Computed values

Compound, System, Functional, Remark, Result
the second intermediate in the aqueous cleavage of the In-As bond of InCl2(H2O)-AsH2 (a cluster model of InAs) by HBr, "3 further explicit waters, etchant at 1 mol/L, its parts already together, a path on which the metal first binds the new group; at this point: with the bond whole and a new group other than water on the metal", ωB97M-V/SMD//B3LYP-D4, -, In-As Wiberg bond order (bond to the leaving group) 0.49; net atomic charge of the indium centre from intrinsic atomic orbitals 1.04 e; IAO partial charge of the leaving arsenic atom 0.29 e; In–Br Wiberg index for the newly created bond 0.65
third transition state for In–As bond cleavage in InCl₂(H₂O)-AsH₂ (InAs cluster model) by HCl in water, "3 further explicit waters, etchant at 1 mol/L, its parts already together, a path on which the metal first binds the new group; at this point: In-As breaks", ωB97M-V/SMD//B3LYP-D4, the vibrations don't confirm a saddle, In-As Wiberg bond order (bond to the leaving group) 0.07; net atomic charge of the indium centre from intrinsic atomic orbitals 1.20 e; IAO partial charge of the leaving arsenic atom 0.12 e